Simulation summary

Task: estimate the PET-OMat-S (machine-learned potential) result for TiNbCo2Cu in Pmc21 (remark: doubtful: the cell and its end members may not have kept one structure).
Answer: excess enthalpy over a mechanical mixture of P4/mbm Ti2Co2Cu and P4/mbm Nb2Co2Cu 4.047 meV/atom

Task: estimate the DFT-r2SCAN result for BeBr4Cu2 in No. 121.
Answer: electron band mass 0.28 mₑ

Task: estimate the DFT-PBEsol result for CrCs2H6Mg in No. 164.
Answer: net magnetization 0.20 μB/atom

Q: What does SevenNet-0 (machine-learned potential) give for the (100) face of ordered Ga0.6Al0.4P0.6Sb0.4 in No. 44 (4.0 Å film)?
A: The surface formation energy is 0.44 J/m².

Q: What does DFT-PBEsol give for S8Ta4V in No. 8 (remark: doubtful: the cell and its end members may not have kept one structure)?
A: The excess enthalpy over a mechanical mixture of C2/m V5S8 and C2/m Ta5S8 is 10.78 meV/atom.

Task: estimate the r2SCAN+SOC result for Ag incorporated on the Au sublattice (Ag_Au) (6-fold site) in Au5Ba2Pt5 in No. 47 (1 in 10) (remark: doubtful: it includes the strain energy of another functional's geometry).
Answer: substitution energy 0.28 eV

Task: estimate the mBEEF result for N6NbTi3Zr2 in No. 25.
Answer: DOS within ~0.4 eV of EF 0.418 states/eV per atom

Q: What does N12-SX give for PtS2Se4Sn2 in No. 156?
A: The calculated width of the largest electronic gap close to EF is 0.851 eV and the calculated gap between the highest occupied and lowest unoccupied levels is 0.851 eV.

Q: What does SOGGA11 give for Nb incorporated on the Si sublattice (Nb_Si) in Cu2HgS4Si in No. 31 (1 in 4) (remark: doubtful: it includes the strain energy of another functional's geometry)?
A: The substitution energy is -0.21 eV.

Task: estimate the DFT-PBEsol result for Cu2FeSiSe4 in Fmm2.
Answer: maximum site-projected spin moment 3.029 μB

Task: estimate the vdW-DF3-opt1 result for Pt3VZn2 in No. 123.
Answer: DOS within ~0.2 eV of EF 0.521 states/eV per atom

Q: What does DFT-PBEsol give for vanadium incorporated on the Ta sublattice in ordered Hf0.5Zr0.5TaGe in No. 107 (1 in 10)?
A: The substitution energy is -0.17 eV.

Task: estimate the SOGGA11 result for Mg3Zr4 in No. 139.
Answer: DOS within ~0.4 eV of EF 0.785 states/eV per atom

Q: What does r2SCAN+SOC give for Sn incorporated on the In sublattice (Sn_In) (site 1 of 4) in CaIn9Y2 in No. 123 (1 in 18)?
A: The substitution energy is 0.12 eV.

Task: estimate the DFT-HSE06 result for Ca6OSn2 in No. 164 (remark: doubtful: it includes the strain energy of another functional's geometry).
Answer: formation energy from the elements -1.10 eV atom⁻¹

Task: estimate the r2SCAN+rVV10 result for AuBr4Tl in No. 12.
Answer: cell parameter a 7.726 Å, unit-cell parameter b 12.86 Å, unit-cell edge length c 4.157 Å and angle between the a and c axes of the conventional cell 109.7 degrees